Simulation summary

Within HSE06, a (110) surface slab of CsH2N (about 10 Å thick (on the ordered crystal's own axes)) is found to have a calculated min. direct gap of 2.759 eV.
An ultrathin sheet of RhSbS3 (#11) (3 layers) was studied in HSE06+D3(BJ), where its calculated min. direct gap equals 1.209 eV.